- Ag2AuAl [P4/nmm], 197Au Mössbauer effect: DFT-r2SCAN Mössbauer quadrupole splitting of gold 0.22 mm/s, electric field gradient (EFG) Vzz at gold nuclei 2.05 ×10²¹ V/m², asymmetry parameter η of the Au EFG tensor 0.00
- AuGaSe2 [C2]: r2SCAN+rVV10 electric field gradient (EFG) Vzz at gold nuclei -39.8 ×10²¹ V/m², asymmetry parameter η of the Au EFG tensor 0.60, magnitude of the Au quadrupole coupling constant 526 MHz, highest pure quadrupole resonance frequency of gold 278 MHz